Calculated properties

According to GGA-PBEsol, AlAuPt (space group Cmme) (periodic 2/2 multilayer) has an incompressibility of 181 GPa.